First-principles data

PBEsol run on spinel cobalt(II,III) oxide, -2.25% (111) biaxial strain (remark: not the ground state) finished: maximum site-projected spin moment = 2.253 μB, ⟨σ_∥⟩ (tension positive) = -8.149 GPa [observed: unstrained Co3O4 (spinel, Fd-3m): ordered moment = 3.4 μB (for Co, neutron diffraction)]
PBEsol run on WSeTe (P63mc), +1.5% biaxial strain in the (0001) plane finished: calculated bandgap energy = 0.6 eV
HSE06@PBE run on Al2YLaO6 (R32) finished: calculated min. direct gap = 6.717 eV
PBE run on orthorhombic perovskite lanthanum gallate finished: E_f = -2.7 eV/atom